DFT results

DFT (PBEsol) run on Mg at the Mo/TiN coincidence phase boundary, (110) plane of Mo against the N-terminated (111) plane of TiN, one solute atom per 0.98 nm², matched at 14:13 surface cells, rotated by 0.8°, TiN strained by 0.2% and -2.7% (remark: the same calculation in r2SCAN missed its lab check; an idealized interface, with no sites tried inside the TiN; the fracture surfaces are metastable) finished: Δ(2γ_int) per solute atom in the Rice-Wang model, solute on the Mo fracture surface (negative = embrittling) = -1.07 eV
DFT (r2SCAN) run on Si at the [1-10] Σ11 (113) symmetric tilt grain boundary in bcc W, one solute atom per 1.00 nm² (remark: only its sign was checked against measurements) finished: Rice-Wang change in work of separation per solute atom, solute at its most stable site on either fracture surface (negative if embrittling) = -0.90 eV, ΔW_sep per unit area with the solute on its preferred fracture surface, at the most stable site = -0.14 J m-2
DFT (PBEsol) run on As in the symmetric tilt Σ3(111)/[1-10] GB of fcc Cu, one solute atom per 0.66 nm² (remark: only its sign in r2SCAN was checked against measurements) finished: Rice-Wang change in work of separation per solute atom, solute at its most stable site on either fracture surface (negative if embrittling) = -1.18 eV
RPBE run on Co substituting for Si at the (101) twin boundary in C54 TiSi2, one solute atom per 0.80 nm², with a the shortest axis and c the longest (remark: not checked against measurements) finished: Rice-Wang change in work of separation per solute atom, solute at its most stable site on either fracture surface (negative if embrittling) = -0.60 eV
RPBE run on Te at the Cu/β-Si3N4 coincidence phase boundary, (111) plane of Cu against (0001) plane of β-Si3N4, one solute atom per 0.50 nm², matched at 9:1 surface cells, rotated by 0°, Si3N4 strained by -0.3% and -0.3% (remark: the same calculation in r2SCAN missed its lab check; an idealized interface, with no sites tried inside the Si3N4; the conductor would break within itself first; the fracture surfaces are metastable; holds only for this coverage, as the guest rebuilds the face; includes a transfer of charge that parted faces wouldn't have) finished: Rice-Wang ΔW_sep per solute, solute retained on the cleaved Si3N4 surface (< 0 embrittling) = -0.58 eV
RPBE run on Cr at the Mo(110)/bcc Ta(110) coincidence interface, one solute atom per 0.63 nm², matched at 9:8 surface cells, rotated by 19.5°, Ta strained by 1.1% and 1.1% (remark: the same calculation in r2SCAN missed its lab check; an idealized interface, with no sites tried inside the Ta; an atom of the conductor has entered the other material) finished: Δ(2γ_int) per solute atom in the Rice-Wang model, solute on the Ta fracture surface (negative = embrittling) = -0.28 eV
DFT (PBEsol) run on Ag at the coincidence interface of Mo(110) with Si-terminated 3C-SiC(111), one solute atom per 0.84 nm², matched at 6:5 surface cells, rotated by 19.5°, SiC strained by 2.3% and 0.2% (remark: the same calculation in r2SCAN missed its lab check; an idealized interface, with no sites tried inside the SiC) finished: Δ(2γ_int) per solute atom in the Rice-Wang model, solute on the Mo fracture surface (negative = embrittling) = -1.16 eV
DFT (r2SCAN) run on Mg segregated at the Σ5 (310)[001] symmetric tilt grain boundary in fcc Rh, one solute atom per 0.91 nm² (remark: only its sign was checked against measurements) finished: Rice-Wang ΔW_sep per solute, no solute migration to a better surface site after cleavage (< 0 embrittling) = -0.19 eV, Δ(2γ_int), solute left at its as-cleaved site = -0.03 J m-2
DFT (r2SCAN) run on Ga atom at the [1-100]-axis symmetric tilt grain boundary on the (11-21) plane of hcp Ru, one solute atom per 0.84 nm² (remark: only its sign was checked against measurements; the host has moments that may be an artifact) finished: Rice-Wang change in work of separation per solute atom, solute at its most stable site on either fracture surface (negative if embrittling) = -1.38 eV, ΔW_sep per unit area with the solute on its preferred fracture surface, at the most stable site = -0.26 J m-2
RPBE run on Be at the Σ9 (114)[1-10] symmetric tilt grain boundary in bcc Mo, one solute atom per 0.84 nm² (remark: only its sign in r2SCAN was checked against measurements) finished: Rice-Wang ΔW_sep per solute, no solute migration to a better surface site after cleavage (< 0 embrittling) = -0.21 eV
DFT (r2SCAN) run on Ru at the Rh(111)/TaN(0001) coincidence interface with N-terminated WC-type TaN, one solute atom per 1.00 nm², matched at 16:13 surface cells, rotated by 13.9°, TaN strained by 1.5% and 1.5% (remark: this method missed its lab check; an idealized interface, with no sites tried inside the TaN; the host has moments that may be an artifact; the fracture surfaces are metastable) finished: Rice-Wang ΔW_sep per solute, solute retained on the cleaved TaN surface (< 0 embrittling) = 1.01 eV, ΔW_sep (solute on the TaN fracture surface) = 0.16 J m-2
DFT (PBEsol) run on Cu substituted for Si at the coincidence interface of tetragonal WSi2(110) and the Si-terminated 3C-SiC(111) surface, one solute atom per 0.71 nm², matched at 4:9 surface cells, rotated by 0.2°, SiC strained by -1.7% and -2.5% (remark: the same calculation in r2SCAN missed its lab check; an idealized interface, with no sites tried inside the SiC) finished: Rice-Wang ΔW_sep per solute, solute retained on the cleaved WSi2 surface (< 0 embrittling) = -0.56 eV
RPBE run on Re at the Mo/β-Si3N4 coincidence phase boundary, (110) plane of Mo against (0001) plane of β-Si3N4, one solute atom per 1.05 nm², matched at 15:2 surface cells, rotated by 19.5°, Si3N4 strained by 3.6% and 1.5% (remark: the same calculation in r2SCAN missed its lab check; an idealized interface, with no sites tried inside the Si3N4; the fracture surfaces are metastable; the parted face has a broken bond, near which the guest sits; includes a transfer of charge that parted faces wouldn't have) finished: Rice-Wang ΔW_sep per solute, solute retained on the cleaved Si3N4 surface (< 0 embrittling) = 0.98 eV
DFT (r2SCAN) run on Co substituting for Al at the coincidence interface of RuAl(110) with Ta-terminated WC-type TaN(0001), one solute atom per 1.51 nm², matched at 6:10 surface cells, rotated by 24.7°, TaN strained by 1.6% and -0.5% (remark: this method missed its lab check; an idealized interface, with no sites tried inside the TaN; its electronic state is unsure; the host has moments that may be an artifact; the conductor would break within itself first) finished: Rice-Wang ΔW_sep per solute, solute retained on the cleaved RuAl surface (< 0 embrittling) = 0.12 eV, ΔW_sep (solute on the RuAl fracture surface) = 0.01 J m-2
DFT (PBEsol) run on Ta at the fcc Ir Σ9 (114)[1-10] symmetric tilt GB, one solute atom per 1.25 nm² (remark: only its sign in r2SCAN was checked against measurements; the parted cell's thin grains changed as it relaxed) finished: Rice-Wang ΔW_sep per solute, no solute migration to a better surface site after cleavage (< 0 embrittling) = 0.70 eV
DFT (r2SCAN) run on Ti_Sc at the CSL interface between Al3Sc(111) and 3C-SiC(111) with Si termination of the 3C-SiC, one solute atom per 1.16 nm², matched at 4:13 surface cells, rotated by 13.9°, SiC strained by 4.1% and 4.1% (remark: this method missed its lab check; an idealized interface, with no sites tried inside the SiC; the conductor would break within itself first; includes a transfer of charge that parted faces wouldn't have) finished: Rice-Wang ΔW_sep per solute, solute retained on the cleaved SiC surface (< 0 embrittling) = 2.72 eV, ΔW_sep (solute on the SiC fracture surface) = 0.38 J m-2
RPBE run on C at the coincidence interface of Ru(0001) with TiN(001), one solute atom per 1.01 nm², matched at 16:11 surface cells, rotated by 4.3°, TiN strained by 3.1% and -0.2% (remark: the same calculation in r2SCAN missed its lab check; an idealized interface, with no sites tried inside the TiN) finished: Δ(2γ_int) per solute atom in the Rice-Wang model, solute on the Ru fracture surface (negative = embrittling) = -0.59 eV
DFT (r2SCAN) run on interfacial Ni in the Rh(111)/SiO2(0001) coincidence interface (crystalline SiO2, α-quartz structure, O-terminated), one solute atom per 0.81 nm², matched at 13:4 surface cells, rotated by 13.9°, SiO2 strained by -1.5% and -1.5% (remark: this method missed its lab check; an idealized interface, with no sites tried inside the SiO2; the host has moments that may be an artifact; the fracture surfaces are metastable; the bare oxygen-rich face may have a lower form) finished: Δ(2γ_int) per solute atom in the Rice-Wang model, solute on the Rh fracture surface (negative = embrittling) = 0.45 eV, areal change in interface separation energy caused by the solute, solute left on the Rh surface = 0.09 J m-2
RPBE run on interstitial B at the coincidence interface of B20 CoSi(001) with Ru(0001), one solute atom per 0.96 nm², matched at 5:15 surface cells, rotated by 11.6°, Ru strained by 2.5% and -1.4% (remark: the same calculation in r2SCAN missed its lab check; an idealized interface, with no sites tried inside the Ru; the interface was relaxed in a higher electronic state; the host has moments that may be an artifact; the conductor would break within itself first) finished: Δ(2γ_int) per solute atom in the Rice-Wang model, solute on the Ru fracture surface (negative = embrittling) = -0.06 eV
DFT (r2SCAN) run on Ru-for-Al substitution at the Al3Sc(111)‖w-AlN(000-1) (N-terminated) coincidence interface, one solute atom per 1.16 nm², matched at 4:13 surface cells, rotated by 13.9°, AlN strained by 3.2% and 3.2% (remark: this method missed its lab check; an idealized interface, with no sites tried inside the AlN; the conductor would break within itself first; the fracture surfaces are metastable) finished: Rice-Wang ΔW_sep per solute, solute retained on the cleaved Al3Sc surface (< 0 embrittling) = 0.52 eV, ΔW_sep (solute on the Al3Sc fracture surface) = 0.07 J m-2
DFT (r2SCAN) run on NiAl (CsCl prototype), Σ5 (210)[001] symmetric tilt GB, W on Ni site, one solute atom per 0.73 nm² (remark: not checked against measurements; the host has moments that may be an artifact) finished: Rice-Wang change in work of separation per solute atom, solute at its most stable site on either fracture surface (negative if embrittling) = -0.21 eV, ΔW_sep per unit area with the solute on its preferred fracture surface, at the most stable site = -0.05 J m-2, free-surface segregation energy ΔE_seg^FS in NiAl, relative to the solute on a substitutional bulk site, for the most stable site on either fracture surface (negative = segregation favored) = -0.57 eV
DFT (PBEsol) run on Cu-decorated coherent Ir(111)/Ru(0001) interface, one solute atom per 0.77 nm², matched at 1:1 surface cells, rotated by 0°, Ru strained by 0.5% and 0.5% (remark: the same calculation in r2SCAN missed its lab check; an idealized interface, with no sites tried inside the Ru; the conductor would break within itself first) finished: Δ(2γ_int) per solute atom in the Rice-Wang model, solute on the Ir fracture surface (negative = embrittling) = -0.34 eV
rev-vdW-DF2 run on Cl at the coincidence interface of Ru(0001) with two sheets of graphene, one solute atom per 0.82 nm², matched at 13:16 surface cells, rotated by 13.9°, graphene strained by -1% and -1% (remark: the same calculation in r2SCAN missed its lab check; an idealized interface, with no sites tried inside the graphene) finished: Δ(2γ_int) per solute atom in the Rice-Wang model, solute on the Ru fracture surface (negative = embrittling) = -3.12 eV
DFT (PBEsol) run on C1 (CaF2-type) NiSi2 with Ru substituted on Si sites at the Σ11 (113)[1-10] symmetric tilt grain boundary, one solute atom per 0.72 nm² (remark: not checked against measurements; the cut leaves faces that lie above the crystal's plain ones) finished: Rice-Wang ΔW_sep per solute, no solute migration to a better surface site after cleavage (< 0 embrittling) = 1.88 eV
DFT (PBEsol) run on In substituting for Al at the Σ5 (310)[001] symmetric tilt grain boundary in θ-CuAl2, one solute atom per 0.91 nm² (remark: not checked against measurements) finished: Rice-Wang ΔW_sep per solute, no solute migration to a better surface site after cleavage (< 0 embrittling) = -0.29 eV
RPBE+D4 run on interstitial F at the coincidence interface of B20 CoSi(001) with two sheets of graphene, one solute atom per 0.77 nm², matched at 4:15 surface cells, rotated by 15°, graphene strained by 0.8% and -3% (remark: the same calculation in r2SCAN missed its lab check; an idealized interface, with no sites tried inside the graphene; the interface was relaxed in a higher electronic state; the host has moments that may be an artifact) finished: Rice-Wang ΔW_sep per solute, solute retained on the cleaved CoSi surface (< 0 embrittling) = -1.08 eV
DFT (PBEsol) run on substitutional Al on a Mo site at the tetragonal MoSi2(110)/β-Si3N4(0001) coincidence interface, one solute atom per 0.53 nm², matched at 3:1 surface cells, rotated by 29.9°, Si3N4 strained by 3.1% and 2.8% (remark: the same calculation in r2SCAN missed its lab check; an idealized interface, with no sites tried inside the Si3N4; the fracture surfaces are metastable; holds only for this coverage, as the guest rebuilds the face; includes a transfer of charge that parted faces wouldn't have) finished: Rice-Wang ΔW_sep per solute, solute retained on the cleaved Si3N4 surface (< 0 embrittling) = -1.16 eV
DFT (PBEsol) run on Mg substituting for W at the (211) twin boundary in C11b WSi2, one solute atom per 0.85 nm² (remark: not checked against measurements) finished: Rice-Wang ΔW_sep per solute, no solute migration to a better surface site after cleavage (< 0 embrittling) = -2.12 eV
RPBE run on substitutional Ti on the Si site at the Si-terminated CoSi2(111)/N-terminated WC-type TaN(0001) coincidence interface, one solute atom per 0.86 nm², matched at 7:12 surface cells, rotated by 10.9°, TaN strained by -2.2% and -2.2% (remark: the same calculation in r2SCAN missed its lab check; an idealized interface, with no sites tried inside the TaN; a lower structure may exist; the clean interface may be only metastable; the conductor would break within itself first; the fracture surfaces are metastable) finished: Rice-Wang ΔW_sep per solute, solute retained on the cleaved TaN surface (< 0 embrittling) = -0.37 eV
RPBE run on copper substituting for silicon at the Σ3 (112)[1-10] symmetric tilt grain boundary in fluorite CoSi2, one solute atom per 1.04 nm² (remark: not checked against measurements; the fracture surfaces are metastable) finished: Rice-Wang change in work of separation per solute atom, solute at its most stable site on either fracture surface (negative if embrittling) = -0.25 eV
r2SCAN+rVV10 run on interfacial Ru in a coherent heterostructure of Cu(111) and two h-BN layers, one solute atom per 0.66 nm², matched at 1:1 surface cells, rotated by 0°, BN strained by 0.7% and 0.7% (remark: the same calculation in r2SCAN missed its lab check; an idealized interface, with no sites tried inside the BN) finished: Δ(2γ_int) per solute atom in the Rice-Wang model, solute on the Cu fracture surface (negative = embrittling) = 0.01 eV, areal change in interface separation energy caused by the solute, solute left on the Cu surface = 0.00 J m-2
DFT (PBEsol) run on Ru substituting for Ni at the (011) twin boundary in MnP-type NiSi, one solute atom per 0.66 nm² (remark: not checked against measurements) finished: Rice-Wang change in work of separation per solute atom, solute at its most stable site on either fracture surface (negative if embrittling) = 0.14 eV